Computed values

HSE06 predicts that the (1 0 0) face of Ag<sub>2</sub>In<sub>2</sub>Sn in P4/mbm, No. 127 (d<sub>slab</sub> = 16.4 Å) (remark: doubtful) has a density of states within about 0.2 eV of the Fermi level of 0.288 states/eV per atom. WC predicts that the (1 0 1) face of HfPd<sub>4</sub>Zn<sub>5</sub> in P4/mmm, No. 123 (d<sub>slab</sub> = 6.0 Å) has a density of states within about 0.2 eV of the Fermi level of 0.531 states/eV per atom. rMS-RPBEl gives the (1 0 0) face of TiVC in I-4m2, No. 119 (d<sub>slab</sub> = 8.2 Å) a density of states within about 0.2 eV of the Fermi level of 0.656 states/eV per atom. HSE06 predicts that the (1 1 0) face of LaYAl<sub>2</sub> in P4/mmm, No. 123 (d<sub>slab</sub> = 5.2 Å) has a density of states within about 0.2 eV of the Fermi level of 0.613 states/eV per atom.